Task: estimate the r²SCAN-D4//rev-vdW-DF2 result for the sublimation reaction 1/2 Ta2I10(s) = TaI5(g) (molecular crystal, space group P-1, 1 formula unit per primitive cell, hypothetical packing copied from the Nb analogue) (remark: the same calculation in rev-vdW-DF2 missed its lab check on differences between like compounds).
Answer: electronic sublimation energy (no vibrational corrections) 99.8 kJ mol⁻¹ and Δ_subH at 298 K 94.9 kJ mol⁻¹

Task: estimate the r²SCAN+rVV10//rev-vdW-DF2 result for solid C12H27S3Sb (SMILES CC(C)(C)[S][Sb]([S]C(C)(C)C)[S]C(C)(C)C) (molecular crystal, space group P63, 2 formula units per primitive cell, an ordered model of a disordered crystal) (remark: the same calculation in rev-vdW-DF2 missed its lab check on differences between like compounds).
Answer: electronic sublimation energy (no vibrational corrections) 124.8 kJ mol⁻¹ and ΔH_subl at 298 K (est., static energy less 2RT) 119.8 kJ mol⁻¹

Task: estimate the r²SCAN+rVV10//rev-vdW-DF2 result for solid C6H18SSi2 (SMILES C[Si](C)(C)S[Si](C)(C)C) (molecular crystal, space group C2/c, 2 formula units per primitive cell) (remark: the same calculation in rev-vdW-DF2 missed its lab check on differences between like compounds).
Answer: electronic sublimation energy (no vibrational corrections) 74.2 kJ mol⁻¹ and Δ_subH at 298 K 69.7 kJ mol⁻¹

Q: What does r²SCAN+rVV10//rev-vdW-DF2 give for the sublimation Hf2(NMe2)8(s) → Hf2(NMe2)8(g) (molecular crystal, space group C2/c, 2 formula units per primitive cell) (remark: the same calculation in rev-vdW-DF2 missed its lab check on differences between like compounds)?
A: The electronic sublimation energy (no vibrational corrections) is 155.1 kJ mol⁻¹ and the Δ_subH at 298 K is 152.2 kJ mol⁻¹.

Q: What does PBE0-D4//rev-vdW-DF2 give for solid Ti(C11H19O4)2(NMe2)2 (C11H19O4 has SMILES CC(C)(C)OC(=O)C=C([O-])OC(C)(C)C) (molecular crystal, space group P-1, 4 formula units per primitive cell) (remark: the same calculation in rev-vdW-DF2 missed its lab check on differences between like compounds)?
A: The electronic sublimation energy (no vibrational corrections) is 117.8 kJ mol⁻¹, the ΔH_subl at 298 K (est., static energy less 2RT) is 112.8 kJ mol⁻¹ and the D4 dispersion contribution to the static sublimation energy is 140.1 kJ mol⁻¹.

Q: What does PBE0-D4//rev-vdW-DF2 give for the sublimation 1/4 Cu4(C6H15SSi)4(s) → CuC6H15SSi(g) (C6H15SSi has SMILES CC(C)(C)[Si](C)(C)[S-]) (molecular crystal, space group P-1, 2 formula units per primitive cell) (remark: the same calculation in rev-vdW-DF2 missed its lab check on differences between like compounds)?
A: The electronic sublimation energy (no vibrational corrections) is 267.5 kJ mol⁻¹ and the ΔH_subl at 298 K (est., static energy less 2RT) is 262.6 kJ mol⁻¹.

Q: What does rev-vdW-DF2 give for solid Rh(hfac)(C2H4)2 (molecular crystal, space group Pnma, 4 formula units per primitive cell) (remark: this method missed its lab check on differences between like compounds; this functional's sublimation energies depend on the pseudopotentials)?
A: The electronic sublimation energy (no vibrational corrections) is 91.1 kJ mol⁻¹, the Δ_subH at 298 K is 85.6 kJ mol⁻¹, the E_coh (relative to isolated molecules at the in-crystal geometry) is 92.3 kJ mol⁻¹ and the negative of the intramolecular strain energy in the crystal is -1.2 kJ mol⁻¹.

Q: What does r²SCAN-D4//rev-vdW-DF2 give for the sublimation 1/2 Zr2(C8H14NO2)2(OiPr)6(s) → ZrC17H35NO5(g) (C8H14NO2 has SMILES COCCN=C(C)C=C(C)[O-]) (molecular crystal, space group P-1, 1 formula unit per primitive cell) (remark: the same calculation in rev-vdW-DF2 missed its lab check on differences between like compounds)?
A: The electronic sublimation energy (no vibrational corrections) is 153.9 kJ mol⁻¹ and the ΔH_subl at 298 K (est., static energy less 2RT) is 148.9 kJ mol⁻¹.

Q: What does r²SCAN+rVV10//rev-vdW-DF2 give for solid Bi(OtBu)3 (molecular crystal, space group P63, 6 formula units per primitive cell) (remark: the same calculation in rev-vdW-DF2 missed its lab check on differences between like compounds)?
A: The electronic sublimation energy (no vibrational corrections) is 127.4 kJ mol⁻¹ and the Δ_subH at 298 K is 122.5 kJ mol⁻¹.

Task: estimate the rev-vdW-DF2 result for solid Cu(C9H27Si4)(C5H8N2) (C9H27Si4 has SMILES C[Si](C)(C)[Si-]([Si](C)(C)C)[Si](C)(C)C, C5H8N2 has SMILES Cn1[c-][n+](C)cc1) (molecular crystal, space group C2/c, 4 formula units per primitive cell) (remark: this method missed its lab check on differences between like compounds; this functional's sublimation energies depend on the pseudopotentials).
Answer: electronic sublimation energy (no vibrational corrections) 142.9 kJ mol⁻¹, ΔH_subl at 298 K (est., static energy less 2RT) 137.9 kJ mol⁻¹, E_coh (relative to isolated molecules at the in-crystal geometry) 152.6 kJ mol⁻¹ and negative of the intramolecular strain energy in the crystal -9.7 kJ mol⁻¹

Task: estimate the rev-vdW-DF2 result for the sublimation of solid Sn2F4 to gaseous Sn2F4 (molecules joined by long bonds, space group C2/c, 4 formula units per primitive cell) (remark: this method missed its lab check on differences between like compounds; this functional's sublimation energies depend on the pseudopotentials).
Answer: electronic sublimation energy (no vibrational corrections) 172.7 kJ mol⁻¹, Δ_subH at 298 K 169.4 kJ mol⁻¹, E_coh (relative to isolated molecules at the in-crystal geometry) 384.0 kJ mol⁻¹ and negative of the intramolecular strain energy in the crystal -211.3 kJ mol⁻¹

Task: estimate the PBE0-D4//rev-vdW-DF2 result for the sublimation Nb4Cl16F4(s) → Nb4Cl16F4(g) (molecular crystal, space group P-1, 1 formula unit per primitive cell) (remark: the same calculation in rev-vdW-DF2 missed its lab check on differences between like compounds).
Answer: electronic sublimation energy (no vibrational corrections) 142.4 kJ mol⁻¹, Δ_subH at 298 K 137.6 kJ mol⁻¹ and D4 dispersion contribution to the static sublimation energy 168.7 kJ mol⁻¹

Q: What does PBE0-D4//rev-vdW-DF2 give for solid W(C9H14Si)(CO)3 (C9H14Si has SMILES C[Si](C)(C)c1ccccc1) (molecular crystal, space group P-1, 2 formula units per primitive cell, hypothetical packing copied from the Mo analogue) (remark: the same calculation in rev-vdW-DF2 missed its lab check on differences between like compounds)?
A: The electronic sublimation energy (no vibrational corrections) is 115.2 kJ mol⁻¹, the ΔH_subl at 298 K (est., static energy less 2RT) is 110.2 kJ mol⁻¹ and the D4 dispersion contribution to the static sublimation energy is 106.0 kJ mol⁻¹.

Q: What does rev-vdW-DF2 give for solid C12H28GeN2S3 (SMILES CN(C)CC(C)(C)[S][Ge]1([S-])[S]C(C)(C)C[N+]1(C)C) (molecular crystal, space group P21/c, 4 formula units per primitive cell) (remark: this method missed its lab check on differences between like compounds; this functional's sublimation energies depend on the pseudopotentials)?
A: The electronic sublimation energy (no vibrational corrections) is 139.2 kJ mol⁻¹, the ΔH_subl at 298 K (est., static energy less 2RT) is 134.3 kJ mol⁻¹, the E_coh (relative to isolated molecules at the in-crystal geometry) is 146.9 kJ mol⁻¹ and the negative of the intramolecular strain energy in the crystal is -7.7 kJ mol⁻¹.

Task: estimate the r²SCAN-D4//rev-vdW-DF2 result for the sublimation 1/2 Mg2(dmamp)2(acac)2(s) → MgC11H21NO3(g) (molecular crystal, space group P-1, 1 formula unit per primitive cell) (remark: the same calculation in rev-vdW-DF2 missed its lab check on differences between like compounds).
Answer: electronic sublimation energy (no vibrational corrections) 190.3 kJ mol⁻¹ and Δ_subH at 298 K 184.6 kJ mol⁻¹

Q: What does rev-vdW-DF2 give for solid Cu(C13H25N2)(C8H18Si2) (C13H25N2 has SMILES CC(=CC(C)=NCC(C)C)[N-]CC(C)C, C8H18Si2 has SMILES C[Si](C)(C)C#C[Si](C)(C)C) (molecular crystal, space group P-1, 2 formula units per primitive cell) (remark: this method missed its lab check on differences between like compounds; this functional's sublimation energies depend on the pseudopotentials)?
A: The electronic sublimation energy (no vibrational corrections) is 145.3 kJ mol⁻¹, the Δ_subH at 298 K is 141.6 kJ mol⁻¹, the E_coh (relative to isolated molecules at the in-crystal geometry) is 150.3 kJ mol⁻¹ and the negative of the intramolecular strain energy in the crystal is -5.0 kJ mol⁻¹.

Q: What does rev-vdW-DF2 give for solid Fe(thd)3 (molecular crystal, space group C2/c, 4 formula units per primitive cell, hypothetical packing copied from the Sc analogue, an ordered model of a disordered crystal) (remark: this method missed its lab check on differences between like compounds; this functional's sublimation energies depend on the pseudopotentials)?
A: The electronic sublimation energy (no vibrational corrections) is 155.4 kJ mol⁻¹, the ΔH_subl at 298 K (est., static energy less 2RT) is 150.4 kJ mol⁻¹, the E_coh (relative to isolated molecules at the in-crystal geometry) is 161.1 kJ mol⁻¹ and the negative of the intramolecular strain energy in the crystal is -5.7 kJ mol⁻¹.

Q: What does r²SCAN+rVV10//rev-vdW-DF2 give for the sublimation reaction 1/4 Ta4Cl16F4(s) = TaCl4F(g) (molecular crystal, space group I-4, 1 formula unit per primitive cell) (remark: the same calculation in rev-vdW-DF2 missed its lab check on differences between like compounds)?
A: The electronic sublimation energy (no vibrational corrections) is 102.9 kJ mol⁻¹ and the Δ_subH at 298 K is 98.3 kJ mol⁻¹.

Q: What does PBE0-D4//rev-vdW-DF2 give for the sublimation Zn3(C6H12NO)3(Me)3(s) → Zn3(C6H12NO)3(Me)3(g) (C6H12NO has SMILES CC([O-])=NC(C)(C)C) (molecular crystal, space group P-1, 2 formula units per primitive cell) (remark: the same calculation in rev-vdW-DF2 missed its lab check on differences between like compounds)?
A: The electronic sublimation energy (no vibrational corrections) is 132.2 kJ mol⁻¹, the ΔH_subl at 298 K (est., static energy less 2RT) is 127.3 kJ mol⁻¹ and the D4 dispersion contribution to the static sublimation energy is 156.2 kJ mol⁻¹.

Q: What does r²SCAN+rVV10//rev-vdW-DF2 give for solid FeRu2(CO)12 (molecular crystal, space group Aea2, 4 formula units per primitive cell) (remark: the same calculation in rev-vdW-DF2 missed its lab check on differences between like compounds)?
A: The electronic sublimation energy (no vibrational corrections) is 122.8 kJ mol⁻¹ and the ΔH_subl at 298 K (est., static energy less 2RT) is 117.9 kJ mol⁻¹.

Task: estimate the PBE0-D4//rev-vdW-DF2 result for solid B3N3H6 (SMILES B1NBNBN1) (molecular crystal, space group P43212, 4 formula units per primitive cell) (remark: the same calculation in rev-vdW-DF2 missed its lab check on differences between like compounds).
Answer: electronic sublimation energy (no vibrational corrections) 49.2 kJ mol⁻¹, Δ_subH at 298 K 44.5 kJ mol⁻¹ and D4 dispersion contribution to the static sublimation energy 48.4 kJ mol⁻¹

Q: What does r²SCAN+rVV10//rev-vdW-DF2 give for solid SiH4 (molecular crystal, space group P212121, 4 formula units per primitive cell, hypothetical packing copied from the Ge analogue) (remark: the same calculation in rev-vdW-DF2 missed its lab check on differences between like compounds; the crystal has an imaginary mode)?
A: The electronic sublimation energy (no vibrational corrections) is 18.6 kJ mol⁻¹ and the Δ_subH at 298 K is 13.8 kJ mol⁻¹.

Q: What does rev-vdW-DF2 give for solid Ru(C5H4SiMe3)2 (C5H4SiMe3 has SMILES C[Si](C)(C)c1cc[cH-]c1) (molecular crystal, space group P21/c, 2 formula units per primitive cell, hypothetical packing copied from the Fe analogue) (remark: this method missed its lab check on differences between like compounds; this functional's sublimation energies depend on the pseudopotentials)?
A: The electronic sublimation energy (no vibrational corrections) is 125.8 kJ mol⁻¹, the ΔH_subl at 298 K (est., static energy less 2RT) is 120.8 kJ mol⁻¹, the E_coh (relative to isolated molecules at the in-crystal geometry) is 133.3 kJ mol⁻¹ and the negative of the intramolecular strain energy in the crystal is -7.5 kJ mol⁻¹.

Task: estimate the PBE0-D4//rev-vdW-DF2 result for the sublimation Cu2(C10H21N2)2(s) → Cu2(C10H21N2)2(g) (C10H21N2 has SMILES CCC(C)N=C(C)[N-]C(C)CC) (molecular crystal, space group C2/c, 2 formula units per primitive cell, an ordered model of a disordered crystal) (remark: the same calculation in rev-vdW-DF2 missed its lab check on differences between like compounds; the crystal's structure is less sure, from a coarse mesh).
Answer: electronic sublimation energy (no vibrational corrections) 115.8 kJ mol⁻¹, Δ_subH at 298 K 115.2 kJ mol⁻¹ and D4 dispersion contribution to the static sublimation energy 148.2 kJ mol⁻¹

Q: What does PBE0-D4//rev-vdW-DF2 give for solid Ir(C16H27)(C2H4)2 (C16H27 has SMILES Cc1c(C(C)C)c(C(C)C)[c-](C)c1C(C)C) (molecular crystal, space group P21/c, 4 formula units per primitive cell, hypothetical packing copied from the Rh analogue) (remark: the same calculation in rev-vdW-DF2 missed its lab check on differences between like compounds)?
A: The electronic sublimation energy (no vibrational corrections) is 97.3 kJ mol⁻¹, the ΔH_subl at 298 K (est., static energy less 2RT) is 92.4 kJ mol⁻¹ and the D4 dispersion contribution to the static sublimation energy is 116.4 kJ mol⁻¹.

Task: estimate the PBE0-D4//rev-vdW-DF2 result for the sublimation 1/2 Zn2(C14H25N2Si)2(Me)2(s) → ZnC15H28N2Si(g) (C14H25N2Si has SMILES CC(C)C(C)(C)[Si](C)(C)[N-]Cc1ccccn1) (molecular crystal, space group P21/c, 2 formula units per primitive cell) (remark: the same calculation in rev-vdW-DF2 missed its lab check on differences between like compounds).
Answer: electronic sublimation energy (no vibrational corrections) 135.6 kJ mol⁻¹ and ΔH_subl at 298 K (est., static energy less 2RT) 130.7 kJ mol⁻¹

Task: estimate the rev-vdW-DF2 result for the sublimation Cd2(S2CNEt2)4(s) → Cd2(S2CNEt2)4(g) (molecular crystal, space group P21/c, 2 formula units per primitive cell) (remark: this method missed its lab check on differences between like compounds; this functional's sublimation energies depend on the pseudopotentials).
Answer: electronic sublimation energy (no vibrational corrections) 253.5 kJ mol⁻¹, Δ_subH at 298 K 250.0 kJ mol⁻¹, E_coh (relative to isolated molecules at the in-crystal geometry) 268.9 kJ mol⁻¹ and negative of the intramolecular strain energy in the crystal -15.4 kJ mol⁻¹

Q: What does rev-vdW-DF2 give for the sublimation Al2(C5H9O2)2(Et)4(s) → Al2(C5H9O2)2(Et)4(g) (C5H9O2 has SMILES [O-]CC1CCCO1) (molecular crystal, space group P21/c, 4 formula units per primitive cell) (remark: this method missed its lab check on differences between like compounds; this functional's sublimation energies depend on the pseudopotentials)?
A: The electronic sublimation energy (no vibrational corrections) is 152.4 kJ mol⁻¹, the ΔH_subl at 298 K (est., static energy less 2RT) is 147.5 kJ mol⁻¹, the E_coh (relative to isolated molecules at the in-crystal geometry) is 164.6 kJ mol⁻¹ and the negative of the intramolecular strain energy in the crystal is -12.1 kJ mol⁻¹.

Task: estimate the PBE0-D4//rev-vdW-DF2 result for solid In(dmap)2Cl (molecular crystal, space group P-1, 2 formula units per primitive cell, hypothetical packing copied from the Ga analogue) (remark: the same calculation in rev-vdW-DF2 missed its lab check on differences between like compounds).
Answer: electronic sublimation energy (no vibrational corrections) 101.0 kJ mol⁻¹, ΔH_subl at 298 K (est., static energy less 2RT) 96.1 kJ mol⁻¹ and D4 dispersion contribution to the static sublimation energy 100.2 kJ mol⁻¹

Q: What does r²SCAN-D4//rev-vdW-DF2 give for solid C2H8Br2Si2 (SMILES Br[SiH2]CC[SiH2]Br) (molecular crystal, space group Pbca, 4 formula units per primitive cell) (remark: the same calculation in rev-vdW-DF2 missed its lab check on differences between like compounds)?
A: The electronic sublimation energy (no vibrational corrections) is 72.6 kJ mol⁻¹, the Δ_subH at 298 K is 68.0 kJ mol⁻¹ and the D4 dispersion contribution to the static sublimation energy is 40.0 kJ mol⁻¹.

Q: What does r²SCAN+rVV10//rev-vdW-DF2 give for solid Co(C12H20P)(acac) (C12H20P has SMILES CC(C)(C)c1ccc(C(C)(C)C)[p-]1) (molecular crystal, space group P-1, 2 formula units per primitive cell) (remark: the same calculation in rev-vdW-DF2 missed its lab check on differences between like compounds)?
A: The electronic sublimation energy (no vibrational corrections) is 134.3 kJ mol⁻¹ and the ΔH_subl at 298 K (est., static energy less 2RT) is 129.3 kJ mol⁻¹.

Task: estimate the r²SCAN-D4//rev-vdW-DF2 result for solid Cr(hfac)3 (molecular crystal, space group P21/c, 4 formula units per primitive cell) (remark: the same calculation in rev-vdW-DF2 missed its lab check on differences between like compounds).
Answer: electronic sublimation energy (no vibrational corrections) 125.6 kJ mol⁻¹, ΔH_subl at 298 K (est., static energy less 2RT) 120.6 kJ mol⁻¹ and D4 dispersion contribution to the static sublimation energy 78.5 kJ mol⁻¹